First-principles data

compound  symmetry  case  theory  remark  result
AgNCO  P21/m  -  DD-r2SCANH  -  theoretical maximum gap around the Fermi energy 5.700 eV; theoretical ε(lowest unoccupied) − ε(highest occupied) 5.700 eV
RbLaSe2  R-3m  -  N12  doubtful: it includes the strain energy of another functional's geometry  heat of formation -1.69 eV per atom
WNi2  P6/mmm  (10-10) facet, 3.5-Å-thick slab  PBEsol+DMFT  -  largest local d moment surviving at long times in the paramagnet 0.311 μ_B; largest instantaneous d-shell magnetic moment 1.052 μ_B; quasi-particle mass in units of the bare band mass 1.714
La2Pd6Zn  P-3m1  (10-10) facet, 9.9-Å-thick slab  r2SCAN+SOC  -  DOS near E_F (about ±0.2 eV) 0.342 states/eV per atom
Ba2SrCaSe4  P2/m  neutral Se monovacancy (VSe) (next to 3 Ba, 1 Ca and 2 Sr), 32-atom cell, chemical potentials of the pure elements  SevenNet-l3i5 (machine-learned potential)  -  formation energy E_f 3.07 eV
Au2Zn2Al  P2/c  neutral Al-on-Zn antisite (12-fold site), 30-atom cell, from the pure elements  r2SCAN  -  formation energy E_f -0.40 eV
LaFeSi3  I4mm  (100) facet, 8.3-Å-thick slab  HISS  doubtful: it includes the strain energy of another functional's geometry  surface energy σ 1.40 J/m2
211 MAX phase Ti2AlC  -  Sc on the Ti site (ScTi), on 1 of 16 sublattice sites  r2SCAN  -  ΔE_sub 0.73 eV